r2SCAN+rVV10 predicts that Al$_5$Sr$_2$Li$_5$ (space group Pmmm, No. 47) has a volume of 22.0 Å³/atom.

r2SCAN+rVV10 predicts that In4RhPr (space group Cmcm, orthorhombic) has a formation energy of -0.61 eV/atom.

r2SCAN predicts that Ga$_2$AgNaO$_4$ (space group I-4, No. 82) has a lattice thermal conductivity in its best direction at 300 K by the Boltzmann equation in r2SCAN of 3.49 W/(m K).

r2SCAN+rVV10 gives Sn$_3$Pb (space group P-4m2, No. 115) a net magnetic moment of 0.00 μB/atom.

r2SCAN predicts that neodymium hexaboride (space group Pm-3m, No. 221) has a least plasma energy over polarisations of 5.92 eV, a ratio of the second-greatest to the greatest of the three principal plasma energies of 1, a share of sunlight that a flat surface absorbs of 41 %, a transmittance of daylight through a film 10 nm thick of 84 %, a plasmonic quality −ε1/ε2 at 633 nm of 0.09 and a reflectance at 633 nm of 19 %.

PBEsol predicts that AlGaTe$_3$ (space group Cc, No. 9) (temperature: 300) has a lattice thermal conductivity in its best direction at 300 K by the Boltzmann equation in PBEsol of 2.88 W/(m K), a mean lattice thermal conductivity with one isotope of each element at 300 K by the Boltzmann equation in PBEsol of 2.40 W/(m K), a share of the heat-carrying phonons' scattering that is by four-phonon collisions at 300 K by the Boltzmann equation in PBEsol of 16.2 %, a free path beyond which half of the heat is carried at 300 K by the Boltzmann equation in PBEsol of 50.4 nm, a lattice thermal conductivity along a at 300 K by the Boltzmann equation in PBEsol of 2.47 W/(m K) and a lattice thermal conductivity along b at 300 K by the Boltzmann equation in PBEsol of 1.76 W/(m K).

r2SCAN gives V$_4$Al$_2$O$_9$ (space group P-3c1, No. 165) (remark: the magnetic order is undecided) a largest atomic moment of 1.48 μB and a magnetisation of 0.00 T.

r2SCAN predicts that the (130) surface of ZrTi2N4 (space group Cmcm) has a work function of 4.21 eV.

HSE06 gives zinc antimonate (space group P4$_2$/mnm, No. 136) an electronic permittivity of 3.93, a lowest optical vibration at Γ of 108 cm⁻¹ and a highest vibration at Γ, with the longitudinal shift of 815 cm⁻¹.

phonons alone in r2SCAN, at 300 K gives GaTi$_3$N (space group Cmcm, No. 63) a mean free path of electrons at 300 K in r2SCAN, with any correction for spin-orbit coupling of 4.6 nm and a phonon-limited resistivity at 300 K in r2SCAN, with any correction for spin-orbit coupling of 30.13 μΩ cm.

r2SCAN gives rock-salt barium polonide a lattice thermal conductivity along a at 300 K by the Boltzmann equation in r2SCAN of 5.60 W/(m K), a lattice thermal conductivity along b at 300 K by the Boltzmann equation in r2SCAN of 5.60 W/(m K), a lattice thermal conductivity along c at 300 K by the Boltzmann equation in r2SCAN of 5.60 W/(m K), a free path beyond which half of the heat is carried at 300 K by the Boltzmann equation in r2SCAN of 31.3 nm, a mean lattice thermal conductivity with one isotope of each element at 300 K by the Boltzmann equation in r2SCAN of 5.61 W/(m K) and a share of the heat-carrying phonons' scattering that is by four-phonon collisions at 300 K by the Boltzmann equation in r2SCAN of 19.0 %.

r2SCANh predicts that HgCu$_2$GeSeS$_3$ (space group Cm, No. 8) has a net magnetic moment of 0.00 μB/atom.

r2SCAN gives Cu$_{15}$Ca$_2$Li$_2$ (space group R-3m, No. 166) a formation energy of -0.09 eV/atom.

r2SCAN+U predicts that SrZnVP$_2$O$_8$ (space group P-1, No. 2) has a bulk modulus of 90 GPa.

HSE06 predicts that Ta$_4$Cu$_2$O$_{11}$ (space group C2/c, No. 15) has a theoretical least direct gap of 2.84 eV, a theoretical band gap with spin-orbit coupling of 2.55 eV, a density of 8.19 g/cm³ and an energy above competing phases of 20 meV/atom.

r2SCAN with spin-orbit coupling, by independent particles and with the shift to HSE06's gap, at long wavelengths predicts that Y2Te3 (space group Fddd) (gap: HSE06, wavelength: 589, thickness: 500) has a long-wave refractive index by independent particles with spin-orbit coupling of 2.86 and a long-wave birefringence by independent particles with spin-orbit coupling of 0.008.